Benchmark for ErCo4Ge2 (P42/mnm)

Lattice constant c
- calculated, PBE: 3.689 Å
- lab: 3.743 Å (ZrFe4Si2 type)

Lattice constant a
- calculated, PBE: 7.23 Å
- lab: 7.217 Å (ZrFe4Si2 type)